Simulation summary

formula & system & functional & remark & (+3/+2) charge transition level above the VBM of 4H-SiC [eV] \\
\hline
Si-site C complexed with H in the vicinity of the interface between SiO$_{2}$ and basal-plane 4H-SiC & 0.8 Å from the SiO$_{2}$/4H-SiC(0001) Si-face interface (interface 1), on the 4H-SiC side & TASK & one site in one model; a metastable level in HSE06; the passivant doesn't stay bonded at the defect; includes a wider rearrangement of the stack; its depth differs with its charge; the same calculation in HSE06 missed its lab check & 0.63 \\